6R-CaSi2 (space group R-3m), neutral Si vacancy (site 1 of 2), 24-atom cell, Si-rich by PBEsol → defect formation energy 0.78 eV
Hf3ZrTiN5 (space group R3m), neutral N vacancy (site 2 of 5), 40-atom cell, from the pure elements by r2SCAN → defect formation energy 3.57 eV
AlCuCr (space group P4/nmm), neutral missing copper atom, pure-element reservoirs, 24-atom supercell by r2SCAN → defect formation energy 0.91 eV
AuZr3C (space group Cmcm), neutral interstitial hydrogen atom, pure-element reservoirs, 30-atom supercell by r2SCAN → defect formation energy -0.87 eV
ordered Ta0.5Nb1.5O5 (space group P1), neutral missing niobium atom (site 2 of 3), pure-element reservoirs, 28-atom supercell by HSE06 → defect formation energy 13.47 eV
AlGa5N5P (space group Cm), neutral phosphorus-on-nitrogen antisite defect (site 5 of 5), pure-element reservoirs, 36-atom supercell by TM (remark: doubtful: it includes the strain energy of another functional's geometry) → defect formation energy 2.23 eV
ordered Si0.5Ge0.25Sn0.25 (space group I2_12_12_1), neutral germanium-on-silicon antisite defect (next to 2 Ge and 2 Si), pure-element reservoirs, 32-atom supercell by MS2 (remark: doubtful: it includes the strain energy of another functional's geometry) → defect formation energy -0.06 eV
Ga3Al5P6As2 (space group Pm), neutral Al vacancy (site 2 of 5), 32-atom cell, from the pure elements by PBEsol → defect formation energy 4.80 eV
CuAu3La2 (space group Pmm2), neutral copper-on-gold antisite defect (next to 3 Au), pure-element reservoirs, 24-atom supercell by optB88-vdW (remark: doubtful: it includes the strain energy of another functional's geometry) → defect formation energy 0.74 eV
Sr2SiS4 (space group Ama2), neutral S vacancy (5-fold site), 28-atom cell, from the pure elements by r2SCAN → defect formation energy 3.70 eV
ZnAuMg2Ba (space group I4mm), neutral missing magnesium atom, pure-element reservoirs, 25-atom supercell by HSE06 (remark: doubtful: it includes the strain energy of another functional's geometry) → defect formation energy 1.02 eV
ScSrAs (space group P4/nmm), neutral scandium-on-arsenic antisite defect, pure-element reservoirs, 48-atom supercell by PET-OMAD-S (machine-learned potential) → defect formation energy 4.66 eV